Calculated properties

Task: estimate the r²SCAN result for phosphorus incorporated on the carbon sublattice (next to 3 Nb and 3 Zr) in trigonal ZrNb3Al2C2 in No. 156 (substituted fraction x = 1/8).
Answer: ΔE_sub 1.30 eV

Q: What does SevenNet-l3i5 (machine-learned potential) give for a (11-20) slab of rhombohedral Cs4HgP2 in No. 166 (9.2 Å thick film)?
A: The specific surface energy is 0.09 J m⁻².

Q: What does r²SCAN give for monoclinic Ag2In2SeTe3 in No. 5?
A: The CBM effective mass is 0.06 m0.

Q: What does PET-OMAD-S (machine-learned potential) give for a (010) slab of orthorhombic La2AlSi in No. 26 (12.1 Å thick film)?
A: The specific surface energy is 0.81 J m⁻².

Task: estimate the r²SCAN result for tetragonal Cu4Ge in No. 87.
Answer: cell length a 5.729 Å, lattice constant c 3.702 Å, crystal density 8.931 g/cc, average nearest-neighbor distance ⟨d_NN⟩ 2.531 Å and avg. distance from Ge to its 12 NNs 2.585 Å

Task: estimate the HSE result for the neutral tellurium vacancy in orthorhombic Y3GeTe2 in No. 71 (30-atom cell, μ_i = μ_i(pure element)) (remark: doubtful: it includes the strain energy of another functional's geometry).
Answer: formation energy E_f 4.06 eV

Q: What does HSE give for the (10-11) surface of IrCo in P-3m1 (8.8 Å film) (remark: doubtful)?
A: The E_vac − E_F is 4.56 eV.

Task: estimate the r²SCAN result for a (110) slab of tetragonal Mg5PdCu4 in No. 123 (4.4 Å thick film).
Answer: average nearest-neighbor distance ⟨d_NN⟩ 2.598 Å, separation of the film's two opposite outermost atomic planes 3.223 Å and shortest nearest-neighbor distance 2.566 Å

Task: estimate the PBEsol+SOC result for a (100) slab of tetragonal USbTe in No. 129 (4.2 Å thick film) (remark: doubtful: the cells may be in different spin or electronic states, so their differences needn't come from the stated change).
Answer: mean density of states in a window of roughly ±0.2 eV centred on E_F 1.819 states/eV per atom, highest spin magnetic moment among all atomic sites 2.220 μB and magnitude of the largest atomic orbital magnetic moment 3.160 μB

Task: estimate the r²SCAN+SOC result for phosphorus incorporated on the nitrogen sublattice in inverse perovskite Sc3InN (substituted fraction x = 1/8).
Answer: mean density of states in a window of roughly ±0.4 eV centred on E_F 0.470 states/eV per atom

Task: estimate the MVS result for a (10-10) slab of hexagonal RhAl2 in No. 189 (12.3 Å thick film).
Answer: E_vac − E_F 4.65 eV

Task: estimate the r²SCAN result for a (110) slab of cubic NdCu2In in No. 225 (4.7 Å thick film).
Answer: E_vac − E_F 2.62 eV

Task: estimate the GGA-PBEsol result for rhombohedral MgCdHg2Te4 in No. 160.
Answer: ΔH_f -0.37 eV/atom

Q: What does r²SCAN+rVV10 give for Ni substituting for Zr in ZrGeO4 in I41/a (1 in 4)?
A: The ΔE_sub is 11.86 eV.

Q: What does HSE give for trigonal SrMgAg2In2 in No. 164 (remark: doubtful: it includes the strain energy of another functional's geometry)?
A: The ΔH_f is -0.29 eV/atom.

Task: estimate the rVV10 result for an atomically thin sheet of orthorhombic TaTe5 in No. 63 (layer count 2).
Answer: cleavage energy 0.39 J m⁻²

Q: What does r²SCAN+SOC give for a (10-10) slab of hexagonal TaReSi in No. 189 (11.8 Å thick film)?
A: The mean density of states in a window of roughly ±0.2 eV centred on E_F is 0.344 states/eV per atom.

Task: estimate the GGA-PBEsol result for nitrogen incorporated on the oxygen sublattice (next to 1 Hf and 2 V) in orthorhombic V4HfTiO10 in No. 38 (substituted fraction x = 1/30).
Answer: mean density of states in a window of roughly ±0.4 eV centred on E_F 0.590 states/eV per atom, electron spin polarization in an energy window around E_F 92.73 %, total spin moment per cell 23 μB and highest spin magnetic moment among all atomic sites 1.510 μB

Q: What does PET-OMat-S (machine-learned potential) give for the neutral fluorine vacancy (site 4 of 4) in orthorhombic GaF3 in No. 63 (24-atom supercell, Ga-rich conditions)?
A: The formation energy E_f is 1.75 eV.

Task: estimate the HSE result for a (11-20) slab of trigonal Ru3CuAl2 in No. 164 (6.3 Å thick film).
Answer: mean density of states in a window of roughly ±0.2 eV centred on E_F 0.737 states/eV per atom

Q: What does PBEsol+SOC give for hafnium incorporated on the aluminum sublattice in D03 Cu3Al (substituted fraction x = 1/8)?
A: The mean density of states in a window of roughly ±0.4 eV centred on E_F is 0.326 states/eV per atom.

Q: What does GGA-PBEsol give for a (11-20) slab of hexagonal CaHg2 in No. 191 (12.2 Å thick film)?
A: The specific surface energy is 0.86 J m⁻².

Q: What does HISS give for a (100) slab of tetragonal SrCuSF in No. 129 (17.5 Å thick film) (remark: doubtful: it includes the strain energy of another functional's geometry)?
A: The specific surface energy is 0.69 J m⁻².

Q: What does GGA-PBEsol give for magnesium incorporated on the silver sublattice in tetragonal Pd5AgSi in No. 123 (substituted fraction x = 1/4)?
A: The ΔE_sub is -1.74 eV.